ωB97M-V//r2SCAN+rVV10 predicts that acetic acid adsorbed on bare anatase TiO2(101) (coverage 0.86 per nm², intact) has an adsorption energy (negative if bound) of -1.32 eV.

HSE gives interstitial hydrogen near the SiO2/Si(001) heterointerface (7.1 Å into the Si from interface 1, bonded to 2 Si at charge +1, bonded to 1 Si at charge -1) (remark: one site in one model; this method missed its lab check) an isotropic Si-29 hyperfine coupling of the atom with the most spin (charge state 0) of -126.2 MHz.

LAK on r2SCAN geometries predicts that a Ga atom (bonded to 4 O; 3.35 Å from the defect) at interstitial H (charge -1; as H on metal; nearest metals Ga at 1.5 Å, Ga at 2.8 Å, Ga at 3.1 Å, Ga at 3.3 Å and In at 3.4 Å) in amorphous indium gallium oxide with an atomic In:Ga ratio of 1:5 (remark: such values missed their lab check; a learned potential made the glass; usually not the lowest form at this charge) has a quadrupole coupling C_Q of ⁷¹Ga of -18.2 MHz.

unimolecular rate theory on r2SCAN-D4//PBE0-D3(BJ) predicts that gaseous BH2I (10 Pa in 100 Pa of N2) (remark: the same calculation in ωB97M-V missed its lab check on main-group rates) has a log10 of an upper bound on the total one-step unimolecular decomposition rate in s⁻¹ (100 °C) of -36.8, a log10 of an upper bound on the total one-step unimolecular decomposition rate in s⁻¹ (200 °C) of -26.6, a log10 of an upper bound on the total one-step unimolecular decomposition rate in s⁻¹ (300 °C) of -20.0 and a log10 of an upper bound on the total one-step unimolecular decomposition rate in s⁻¹ (400 °C) of -15.4.

r²SCAN predicts that polar orthorhombic (Pca21) Hf0.5Zr0.5O2 with Sm on 6.25% of the cation sites and compensating vacancies on 1.56% of the O sites (stress-free, one quasi-random Hf15Zr15Sm2O63 cell, uniform polarization reversal with the polar and spacer layers swapping roles) (remark: not checked against measurements) has a switching barrier of 48.3 meV per formula unit, an energy of the reversed state relative to the start, with the dopants left in place of 19.6 meV per formula unit and a spontaneous polarization (half the charge switched along c) of 45.7 μC/cm².

harmonic transition-state theory on optB88-vdW//rev-vdW-DF2 predicts that the reaction Ru(dmpd)* + H* → Ru* + Hdmpd* on Ru(10-11) (Hdmpd: 2,4-dimethyl-1,3-pentadiene, dmpd: 2,4-dimethylpentadienyl) (remark: the same calculation in rev-vdW-DF2 missed its lab check on barriers; close to its periodic image, so may depend on the cell's size; the saddle is only one stage's, and another may be higher; DFT didn't follow the whole path; an earlier saddle may be higher) has a log10 of the forward rate constant in s⁻¹ (200 °C, per site at unit coverages) of -2.4, a log10 of the forward rate constant in s⁻¹ (300 °C, per site at unit coverages) of 0.3, a log10 of the forward rate constant in s⁻¹ (400 °C, per site at unit coverages) of 2.3 and a log10 of the backward rate constant in s⁻¹ (300 °C, per site at unit coverages) of 4.5.

r2SCAN on HSE06 geometries predicts that interstitial Ti in beta-Si3N4 (P63/m) (charge +1, spin 3/2, about S6 symmetry, nucleus: Si with 4 N at 1.72 to 1.76 Å, 3.47 Å from the atom with the most spin, mean of 6 alike) (remark: the isotropic part lacks core polarization) has an isotropic ²⁹Si hyperfine coupling a of -7.03 MHz and an axial ²⁹Si hyperfine coupling b (A∥ = a + 2b) of -0.34 MHz.

r2SCAN+rVV10 predicts that one Ne atom on free-standing graphene with a divacancy (at the transition state for passing through) has a deformation energy of the sheet of 1.54 eV and a net spin moment of 0.00 μB.